grattarolaite (Fe3PO7) [#160], neutral oxygen vacancy (V_O) (3-fold site), 33-atom simulation cell, with respect to the elemental phases by r²SCAN (remark: not the ground state) => energy of formation 3.61 eV
MnY4Ge8 [#25], neutral manganese antisite on the yttrium site (site 4 of 4), 26-atom cell, chemical potentials of the pure elements by PBEsol => energy of formation 3.88 eV
MoTaS4 [#160], neutral sulfur vacancy (V_S) (site 4 of 4), 24-atom simulation cell, with respect to the elemental phases by HSE06+D3(BJ) (remark: doubtful: it includes the strain energy of another functional's geometry) => energy of formation 4.11 eV
TlGeF2Br [#2], neutral thallium vacancy (V_Tl), 30-atom simulation cell, with respect to the elemental phases by r²SCAN (remark: doubtful: it includes the strain energy of another functional's geometry) => energy of formation 2.46 eV
RuTaB [#51], neutral boron vacancy (V_B) (9-fold site), 36-atom simulation cell, with respect to the elemental phases by r2SCAN+SOC (remark: doubtful: it includes the strain energy of another functional's geometry) => energy of formation 1.62 eV
Al6As5Sb [#25], neutral aluminum antisite on the antimony site (Al_Sb), 72-atom simulation cell, with respect to the elemental phases by r²SCAN (remark: doubtful) => energy of formation 2.72 eV
Al3Mn2Si2 [#8], neutral interstitial aluminum (Al_i), 35-atom simulation cell, with respect to the elemental phases by r²SCAN => energy of formation 0.41 eV
Sn2Cd2AsSb3 [#5], neutral cadmium antisite on the arsenic site (Cd_As), 32-atom simulation cell, with respect to the elemental phases by SG4 (remark: doubtful: it includes the strain energy of another functional's geometry) => energy of formation 1.11 eV